Computed values

HISS gives a Si dangling bond (backed by three Si, a centre of the Pb family) near the interface of SiO2 on biaxially strained Si0.75Ge0.25(110) (in-plane lattice constant of Si) (1.0 Å from interface 1 on the Si0.75Ge0.25 side) (remark: one site in one model; shallow levels aren't counted) a stable charge with the Fermi level at the VBM of Si0.75Ge0.25 of 0.00 e and a stable charge with the Fermi level at the CBM of Si0.75Ge0.25 of -1 e. TASK gives a near-interface hydrogen interstitial in HfO2/SiO2/strained Si0.75Ge0.25(001) (lattice-matched in plane to Si) (1.6 Å into the amorphous SiO2 from interface 4, the lower (001) face of Si0.75Ge0.25 against SiO2, bonded to 1 O at charge +1, bonded to 1 Si at charge -1) (remark: one site in one model; shallow levels aren't counted; probably a metastable form) a stable charge with the Fermi level at the VBM of Si0.75Ge0.25 of 1 e and a stable charge with the Fermi level at the CBM of Si0.75Ge0.25 of -1 e. r2SCAN gives a Si vacancy near the interface of pseudomorphic Si0.75Ge0.25 on Si(001) (7.5 Å into the Si from interface 1, at a site bonded to 4 Si) (remark: one site in one model; shallow levels aren't counted) a stable charge with the Fermi level at the VBM of Si0.75Ge0.25 of 0.00 e and a stable charge with the Fermi level at the CBM of Si0.75Ge0.25 of -2 e.